formula	symmetry	case	method	remark	result
gaseous methoxytrimethylsilane (SiMe3(OMe))	-	C atom (bonded to 3 H and O), isolated molecule	HSE06 ΔSCF on r2SCAN+rVV10 geometries	-	C 1s binding energy (referenced to the vacuum level, calibrated to one measured line) 292.14 eV; C 1s core-level shift with respect to C bound to 4 H atoms in gaseous CH<sub>4</sub> 1.30 eV
the gas-phase dissociative electron attachment e⁻ + TiF4(AsH3) → TiF3(AsH3) + F⁻	-	-	PBE0-D3(BJ)//ωB97X-D3(BJ)	not checked against measurements	thermochemical reaction threshold ΔE(0 K) 2.19 eV
zincblende aluminum arsenide	F-43m	Be<sub>Al</sub>	HSE06 hybrid DFT	-	closest beryllium–arsenic distance, charge state -1 2.31 Å; beryllium displacement from the lattice site in the -1 charge state 0.04 Å
MeSH adsorbed on α-quartz SiO2(0001) with 9.7 geminal silanols per nm²	-	coverage 0.70 per nm², intact	r2SCAN+rVV10	-	deformation energy of the surface 0.24 eV; adsorbate preparation energy 0.00 eV; interaction energy between the deformed adsorbate and the deformed surface -0.62 eV; nonlocal vdW term of the adsorption energy -0.16 eV; change in zero-point energy upon adsorption 0.05 eV; largest harmonic wavenumber of the adsorbed species 3150 1/cm
an isolated pair of neutral Be and B atoms	-	lowest electronic state found, relative to the separate atoms	scalar-relativistic PBE0	not checked against measurements	interatomic potential at 1.2 Å 3.453 eV; interatomic potential at 1.3 Å 1.390 eV; interatomic potential at 1.4 Å 0.104 eV; interatomic potential at 1.5 Å -0.631 eV
amorphous Al2O3 with 7.2 OH per nm²	-	reaction O-H* + HfCl4 → O-HfCl3* + HCl at a full inhibitor layer of ethanol (bound by EtOH + OH* → C2H5O* + H2O; 5.4 per nm²), 1.11 nm² cell	r2SCAN+rVV10	one patch of a glass that a learned potential made; the slab has a lower form	atoms-in-molecules (AIM) charge of the reacting O atom at the transition state -1.61 e; atoms-in-molecules (AIM) charge of the reacting H atom at the transition state 0.35 e; atoms-in-molecules (AIM) charge of the reacting Hf atom at the transition state 2.52 e; atoms-in-molecules (AIM) charge of the reacting Cl atom at the transition state -0.37 e
lone Mo adatom on pristine Si(100) (asymmetric dimers, p(2×2) periodicity)	-	-	r2SCAN+rVV10	this method missed its lab check on barriers; it lies within the top layers, so is no ordinary adatom; probably depends on the cell's size; assumes that the spin changes freely along the path	lowest hopping diffusion barrier 1.305 eV
tungsten disilicide (WSi<sub>2</sub>)	I4/mmm	(112) slab, outer planes as cut: W/Si/Si/W at depths of 0.0/0.7/1.3/2.0 Å, axes: 3.2 × 3.2 × 7.9 Å	optB88-vdW//rev-vdW-DF2	not checked against measurements	γ<sub>surf</sub> (at mid-range chemical potentials) 3.2 J/m^2
interstitial C at the asymmetric 53° grain boundary (12 -10 -2 3)/(-4 -6 10 13) in hcp Ru	-	site ranked 77 of 123 from the most stable by a learned potential, 0.77 solute atoms per nm²	RPBE	not checked against measurements	segregation energy relative to the most stable bulk Ru site (negative = bound) -0.07 eV
HfZrO4	Pc	Ga on Hf's site, polar orthorhombic phase, Hf and Zr in alternate (001) planes, charge -2, spin 1/2, about C1 symmetry, nucleus: O with 2 Zr at 2.06 to 2.16 Å and 1 Hf at 2.09 Å, 2.67 Å from the atom with the most spin	PBEsol on HSE06 geometries	this charge is never the stable one; the sign means little, as η is near 1	electric quadrupole interaction constant eQV_zz/h of O-17 -1.29 MHz
H loss from adsorbed CH<sub>3</sub>NH to give CH<sub>2</sub>NH* and H* on β-Mo<sub>2</sub>N(001) with Mo/N termination	-	-	harmonic transition-state theory on rev-vdW-DF2	this method missed its lab check on barriers	log10 of the forward rate constant in s⁻¹ at 200 °C 6.5; log10 of the forward rate constant in s⁻¹ at 300 °C 7.5; log10 of the forward rate constant in s⁻¹ at 400 °C 8.2; lg(k<sub>rev</sub>/s⁻¹) at 300 °C, site-normalised, unit coverages 2.5
Si-O hydrolysis of Si(OH)<sub>3</sub>-OSn(OH)<sub>3</sub>(aq) by H2O (Sn silicate cluster)	-	3 further explicit waters, in pure water, associative path	ωB97M-V/C-PCM//B3LYP-D4	this method missed its lab check; includes the metal's uptake of water; the metal may hold too few waters; forms with a further bridge, which can be much lower, were left out	free energy of the pre-reaction complex with respect to the isolated reactants at 25 °C -49.5 kJ/mol; free energy of TS1 (Si–O formation with H transfer) relative to the isolated reactants at 25 °C 17.7 kJ/mol; Gibbs energy of the addition intermediate at 25 °C measured from the isolated reactants -4.4 kJ/mol; ΔG of TS2 vs. separated reactants (Si–O cleavage, 25 °C) 4.7 kJ/mol; Gibbs energy ΔG of the post-reactive complex relative to the reactants at infinite separation (25 °C) -33.6 kJ/mol
amorphous-phase InGaZnO<sub>4</sub>	-	O atom (bonded to 2 In and 1 Ga; 2.67 Å from the defect) at an O vacancy holding one H (charge +1; as H on metal; the missing O was bonded to 1 In, 2 Ga and 1 Zn; nearest metals Ga at 1.8 Å, Zn at 2.1 Å, In at 2.3 Å, Ga at 2.3 Å and Ga at 3.4 Å)	r2SCAN meta-GGA	such values missed their lab check; a learned potential made the glass	¹⁷O C_Q 5.14 MHz; asymmetry η<sub>Q</sub> of the quadrupole coupling tensor 0.48
pristine monoclinic ZrO<sub>2</sub>(-111)	-	surface O atom (bonded to 3 Zr, and to C of the adsorbate; 0.4 Å below the adsorbate-free surface's top heavy atom) beside intact adsorbed acetic acid, coverage 0.75 per nm²	PBEsol ΔSCF on r2SCAN+rVV10 geometries	its lab check passed, but had no case like this; at best metastable, as a reacted form is lower	O 1s binding energy (referenced to the vacuum level of the adsorbate-free surface, calibrated to one measured line) 536.80 eV; O 1s binding energy shift relative to the substrate peak 1.46 eV
vapor-phase elimination of atomic Br from CF<sub>2</sub>Br<sub>2</sub> to give CF<sub>2</sub>Br	-	-	B2GP-PLYP-D3(BJ)//ωB97X-D3(BJ)	not checked against measurements	bond dissociation energy D_0 2.64 eV
SiHMe3 adsorbed on bare CoSi2(111), ending in a Si-Co-Si trilayer	-	coverage 0.91 per nm², intact	r2SCAN+rVV10	not checked against measurements; at best metastable, as a reacted form is lower in r2SCAN+rVV10	adsorption energy, negative when adsorption is favourable -0.53 eV
reaction Ti(N(CH3)2)2Cp(NH)* → Ti(HN(CH3)2)(N(CH3)2)CpN* on N/Ti-terminated TiN(100)	-	-	optB88-vdW//rev-vdW-DF2	this method puts whole depositions too far uphill	energy change of the surface reaction, each species adsorbed on its own 1.11 eV
hafnium oxide (HfO<sub>2</sub>)	Pca2<sub>1</sub>	F<sub>O</sub>, on the O site with 3 Hf neighbours at a mean 2.10 Å, net spin 0 μB at charge +1 and 1 μB at charge 0	DD-r2SCAN	one charge is never the lowest (negative U); such values missed their lab check	E(q = +1, R<sub>eq</sub> of q = 0) − E(q = +1, R<sub>eq</sub> of q = +1) 1.36 eV; Huang–Rhys factor S for relaxation in charge state +1 from the geometry of charge state 0 37; effective mode energy in charge state +1, one-dimensional +1/0 configuration coordinate 32 meV; effective mode energy in charge state 0, one-dimensional +1/0 configuration coordinate 29 meV; full width at half maximum of the emission band at 0 K for hole capture at charge 0 0.58 eV
BAs	F-43m	interstitial H at the coherent twin boundary on (111), a rotation twin, charge +1	r2SCAN meta-GGA	not checked against measurements	minimum segregation energy over sites in the planar fault, for the side of the polar fault on which the defect has the lower energy, negative if bound to the fault -0.089 eV
clean W(110)	-	C atom (in C8H10O2Ru; bonded to O and Ru, and to 3 W of the surface) of the adsorbed product of the step Ru(dmbd)(CO)3 → Ru(dmbd)(CO)2* + CO* (dmbd = 2,3-dimethylbutadiene), coverage 0.88 per nm²	r2SCAN+rVV10	the product may have lower forms	d(C–O) 1.36 Å; d(C–Ru) 2.00 Å; distance from C to the nearest surface W atom 2.09 Å; length of the longest bond from carbon to surface tungsten 2.44 Å; height above the topmost non-hydrogen atom of the adsorbate-free surface 1.4 Å
Ag6 supported on 4H-SiC(0001) with one H bonded to every surface Si atom	-	lowest flat-lying form	r2SCAN+rVV10	-	min. d(Ag–Ag), intracluster 2.65 Å; min. distance to a surface hydrogen atom 2.13 Å; cluster charge by Bader (QTAIM) partitioning 0.04 e; m<sub>s</sub> of the cluster (Hirshfeld, net) 0.0 Bohr magnetons; energy to detach the cluster from the support with its shape held frozen (positive if bound) 1.11 eV
SiClCH2CHCH2(a) → SiCH2CHCH2(a) + Cl(a) on CoSi(100)-Co/Si	-	-	rev-vdW-DF2	this method missed its lab check; close to its periodic image, so may depend on the cell's size	energy barrier for the surface reaction from the adsorbed initial state 0.39 eV
surface reaction CH<sub>3</sub>C(O)<sub>2</sub>CHC(CH<sub>2</sub>)O(ads) + O(ads) → CH<sub>3</sub>C(O)<sub>2</sub>CC(CH<sub>2</sub>)O(ads) + OH(ads) on Rh(211)	-	-	r2SCAN+rVV10//rev-vdW-DF2	the same calculation in rev-vdW-DF2 missed its lab check; the slab's lower magnetic state isn't used	E<sub>TS</sub> − E<sub>IS</sub>, with the reactants adsorbed separately as the initial state 1.71 eV
2H-MoSe2 (P63/mmc) with As on 6.25% of the Se sites (2.0×10²¹ cm⁻³)	-	bulk layered crystal, periodic array of neutral dopants, at the undoped r2SCAN+rVV10 lattice, no spin-orbit coupling	r2SCAN on r2SCAN+rVV10 geometries	the same calculation in HSE06 missed its lab check	optical m* (undoped host, RBA, same hole density p) 1.05 mₑ; bare plasma energy for the same number of holes in the rigid bands of the undoped host 1.63 eV
gaseous PtS2	-	name: platinum disulfide	B2GP-PLYP-D3(BJ)//ωB97X-D3(BJ)	not checked against measurements	vertical ionization potential 10.03 eV; EA_v 3.36 eV; EA_adiab 3.01 eV; vertical detachment energy of the anion 3.11 eV
cerium-doped Hf<sub>0.5</sub>Zr<sub>0.5</sub>O<sub>2</sub> in the polar Pca2_1 phase, Ce on 6.25% of cation sites	-	stress-free, one quasi-random Hf15Zr15Ce2O64 cell, uniform polarization reversal with oxygen crossing the cation planes, through Pbcm	DFT-LDA	the same calculation in r2SCAN+rVV10 missed its lab check; real films switch at far lower fields	homogeneous-switching coercive field from the path's steepest slope, forward 16.5 MV/cm; intrinsic coercive field from the maximum slope of the switching path, backward 16.5 MV/cm
TiI4 adsorbed on a bare RuAl(110) slab	-	coverage 1.00 × 10¹⁴ cm⁻², molecular state	r2SCAN+rVV10	this method missed its lab check; partly dissociated, with a bond stretched by over 18%; at best metastable, as a reacted form is lower in r2SCAN+rVV10	adsorption energy, negative when adsorption is favourable -5.19 eV
Al-terminated Al<sub>3</sub>Ta(110) slab with one Zn atom substituted for Al in its uppermost atomic plane	-	-	RPBE on rescaled rev-vdW-DF2 geometries	the same calculation in rev-vdW-DF2 missed its lab check on pure metals	E<sub>sub</sub> (Zn replacing Al, solid Zn and Al as references) 0.12 eV; segregation energy relative to the equivalent site 5.3 Å below the surface (negative if this site is favored) -0.31 eV
CoLaSi<sub>3</sub>	I4mm	r2SCAN structure	PBEsol + Boltzmann transport with a constant mean free path	not checked against measurements	transverse orbital magnetoresistance Δρ/ρ at Bλ = 100 T nm (averaged over three axes) 0.94 %; transverse orbital magnetoresistance Δρ/ρ at Bλ = 1000 T nm (averaged over three axes) 34 %; orbital Δρ<sub>∥</sub>/ρ<sub>0</sub> averaged over three axes at Bℓ = 100 T·nm 0.37 %; orbital Δρ<sub>∥</sub>/ρ<sub>0</sub> averaged over three axes at Bℓ = 1000 T·nm 11 %
O vacancy near where Al<sub>2</sub>O<sub>3</sub> meets the (0001) face of 4H-SiC	-	5.4 Å into the amorphous Al2O3 from interface 1, the Si face, (0001), of 4H-SiC against Al2O3, at a site bonded to 3 Al	HSE06 hybrid DFT	one site in one model; one charge is only metastable; this method missed its lab check	thermodynamic transition level ε(+1/0) relative to the 4H-SiC valence band maximum -0.13 eV; energy of the 4H-SiC CBM above the +1/0 transition level 3.26 eV; ε(+1/0) − E<sub>VBM</sub>, a-Al<sub>2</sub>O<sub>3</sub> 1.98 eV; trap depth below the conduction band of amorphous Al<sub>2</sub>O<sub>3</sub>, +1/0 transition 3.46 eV
borophosphosilicate glass (BPSG) with 3 B and 2 P atoms per 14 Si atoms (Si<sub>28</sub>B<sub>6</sub>P<sub>4</sub>O<sub>75</sub> cell)	-	reaction Si-O + H2 → Si-H + H-O of one molecule with one Si-O bond, mean over 3 typical bonds	rev-vdW-DF2 on r2SCAN+rVV10 geometries	barely checked against measurements; the glass is a bond-switching model; probably about 0.2 eV too low, to judge by coupled cluster on molecules; at some sites a higher saddle may lie on the way	transition-state energy relative to the gas-phase molecule and pristine glass 2.60 eV; transition-state energy above the molecule's lowest state beside the bond 2.49 eV
gaseous [CuH]2	-	name: copper monohydride dimer	PBE0-D3(BJ)//ωB97X-D3(BJ)	not checked against measurements; the double hybrid and the other functionals disagree	vertical ionization potential 8.26 eV